Within RPA@r²SCAN, TiSnO (P3m1, #156) (remark: doubtful: it includes the strain energy of another functional's geometry) is found to have a formation energy from the elements of -1.50 eV/atom. Within DFT (LDA), W2MoS5Se (Cm) (remark: doubtful: it includes the strain energy of another functional's geometry) is found to have a formation energy from the elements of -0.99 eV/atom. Within WC, In5AlAs3Sb3 (P3m1, #156) (remark: doubtful: it includes the strain energy of another functional's geometry) is found to have a formation energy from the elements of -0.13 eV/atom. Within vdW-DF2, HfCoGe2 (P4/nmm) (remark: doubtful: it includes the strain energy of another functional's geometry) is found to have a formation energy from the elements of -0.12 eV/atom. Within DFT (LDA), thallium mononitrate (R3m, #160) (remark: doubtful: it includes the strain energy of another functional's geometry) is found to have a formation energy from the elements of -0.80 eV/atom. Experimentally, TlNO3 (Pnma) has a formation enthalpy of -244 kJ/mol (298 K). KYSSe (R3m) was studied in DFT (LDA), where its formation energy from the elements equals -1.93 eV/atom. Zr2GaN (R-3m, #166) was studied in DFT-HSE06, where its formation energy from the elements equals -1.22 eV/atom. Within revTPSS, strontium metagermanate (Pm-3m, #221) is found to have a formation energy from the elements of -2.29 eV/atom.